Computed values

Crystal, Space group, Functional, Result
In2Li2GeSe6, #9, r2SCAN+rVV10, elastic constant C11 49.9 GPa; elastic constant C12 21.4 GPa; elastic constant C13 14.6 GPa; elastic constant C22 38.8 GPa; elastic constant C23 14.3 GPa; elastic constant C33 59.2 GPa
ZnNb8, #139, r2SCAN meta-GGA, elastic constant C11 195 GPa; elastic constant C12 183 GPa; elastic constant C13 134 GPa; elastic constant C33 235 GPa; elastic constant C44 36.5 GPa; elastic constant C66 18.9 GPa
YAsTe, #62, r2SCAN+rVV10, elastic constant C11 96.6 GPa; elastic constant C12 40.8 GPa; elastic constant C13 39.1 GPa; elastic constant C22 128 GPa; elastic constant C23 46.6 GPa; elastic constant C33 108 GPa
ZrGeTeSe3, #36, r2SCAN+rVV10, elastic constant C44 11.9 GPa; elastic constant C55 21.0 GPa; elastic constant C66 14.3 GPa
zircon ThGeO4, -, r2SCAN meta-GGA, elastic constant C11 294 GPa; elastic constant C12 60.5 GPa; elastic constant C13 121 GPa; elastic constant C33 348 GPa; elastic constant C44 55.3 GPa; elastic constant C66 17.6 GPa
Al2Zr4S, #12, r2SCAN meta-GGA, elastic constant C46 19.6 GPa
BaCr2O7, C2/c, r2SCAN meta-GGA, elastic constant C46 1.1 GPa
In2CaSr2As4, #12, r2SCAN+rVV10, elastic constant C44 15.1 GPa; elastic constant C55 20.2 GPa; elastic constant C66 26.8 GPa; elastic constant C15 -3.4 GPa; elastic constant C25 -5.1 GPa; elastic constant C35 2.7 GPa
Sn3Ag4MgSr2, #115, r2SCAN meta-GGA, elastic constant C11 89.1 GPa; elastic constant C12 23.4 GPa; elastic constant C13 48.7 GPa; elastic constant C33 79.7 GPa; elastic constant C44 17.6 GPa; elastic constant C66 18.0 GPa
Al2BaTe4, #125, r2SCAN+rVV10, elastic constant C11 40.4 GPa; elastic constant C12 16.4 GPa; elastic constant C13 15.9 GPa; elastic constant C33 65.9 GPa; elastic constant C44 16.9 GPa; elastic constant C66 14.4 GPa
Sc3Te2, #62, r2SCAN meta-GGA, elastic constant C11 136 GPa; elastic constant C12 48.2 GPa; elastic constant C13 45.3 GPa; elastic constant C22 125 GPa; elastic constant C23 50.8 GPa; elastic constant C33 123 GPa
Ga4Pd4Sr3, #217, r2SCAN meta-GGA, elastic constant C11 130 GPa; elastic constant C12 49.3 GPa; elastic constant C44 25.5 GPa
SnCu2BaSe3S, #1, r2SCAN+rVV10, elastic constant C45 0.6 GPa; elastic constant C46 3.5 GPa; elastic constant C56 4.6 GPa
InNi2Se2S, #9, r2SCAN meta-GGA, elastic constant C46 -11.7 GPa
C2H4N2O4, #2, r2SCAN+rVV10, elastic constant C45 0.8 GPa; elastic constant C46 -0.1 GPa; elastic constant C56 0.7 GPa
AuRhBa6, #12, r2SCAN+rVV10, elastic constant C11 29.0 GPa; elastic constant C12 5.7 GPa; elastic constant C13 10.4 GPa; elastic constant C22 17.2 GPa; elastic constant C23 5.4 GPa; elastic constant C33 26.4 GPa
CoZrSc, #8, r2SCAN meta-GGA, elastic constant C46 0.0 GPa
Ga3La2Ge, #25, r2SCAN meta-GGA, elastic constant C44 58.2 GPa; elastic constant C55 65.8 GPa; elastic constant C66 62.2 GPa
Ag2GeF8, C2/m, r2SCAN+rVV10, elastic constant C44 3.7 GPa; elastic constant C55 5.6 GPa; elastic constant C66 6.5 GPa; elastic constant C15 -5.9 GPa; elastic constant C25 -4.1 GPa; elastic constant C35 -12.4 GPa
Cr2TiS4, Cm, r2SCAN meta-GGA, elastic constant C44 60.1 GPa; elastic constant C55 53.5 GPa; elastic constant C66 29.9 GPa; elastic constant C15 -9.2 GPa; elastic constant C25 7.1 GPa; elastic constant C35 3.4 GPa
TiMnSe3, #11, r2SCAN+rVV10, elastic constant C46 -1.1 GPa
CuAgO2, #14, r2SCAN meta-GGA, elastic constant C46 -13.5 GPa
Ga6RuNiSr2, #12, r2SCAN meta-GGA, elastic constant C11 120 GPa; elastic constant C12 50.2 GPa; elastic constant C13 62.2 GPa; elastic constant C22 113 GPa; elastic constant C23 67.9 GPa; elastic constant C33 133 GPa
HfGd2S5, #62, r2SCAN meta-GGA, elastic constant C44 55.7 GPa; elastic constant C55 47.4 GPa; elastic constant C66 52.2 GPa
Au6PdCr2, #12, r2SCAN meta-GGA, elastic constant C44 58.4 GPa; elastic constant C55 46.2 GPa; elastic constant C66 57.1 GPa; elastic constant C15 6.7 GPa; elastic constant C25 -3.0 GPa; elastic constant C35 7.1 GPa
UCaBa2O6, #14, r2SCAN meta-GGA, elastic constant C11 176 GPa; elastic constant C12 78.0 GPa; elastic constant C13 83.7 GPa; elastic constant C22 159 GPa; elastic constant C23 60.3 GPa; elastic constant C33 162 GPa
Al4As2O9, #55, r2SCAN meta-GGA, elastic constant C11 179 GPa; elastic constant C12 85.1 GPa; elastic constant C13 69.1 GPa; elastic constant C22 185 GPa; elastic constant C23 76.0 GPa; elastic constant C33 303 GPa
Hg2Yb, #191, r2SCAN meta-GGA, elastic constant C11 121 GPa; elastic constant C12 59.1 GPa; elastic constant C13 24.4 GPa; elastic constant C33 64.8 GPa; elastic constant C44 15.2 GPa
Co3Fe5, #166, r2SCAN meta-GGA, elastic constant C11 391 GPa; elastic constant C12 128 GPa; elastic constant C13 104 GPa; elastic constant C33 396 GPa; elastic constant C44 107 GPa; elastic constant C14 -29.0 GPa
Ir4MnLa2Ge3, #115, r2SCAN meta-GGA, elastic constant C11 203 GPa; elastic constant C12 138 GPa; elastic constant C13 121 GPa; elastic constant C33 215 GPa; elastic constant C44 58.6 GPa; elastic constant C66 53.6 GPa
SnIrNb6, #200, r2SCAN meta-GGA, elastic constant C11 353 GPa; elastic constant C12 120 GPa; elastic constant C44 69.2 GPa
PtRh5W2, #38, r2SCAN meta-GGA, elastic constant C44 147 GPa; elastic constant C55 117 GPa; elastic constant C66 119 GPa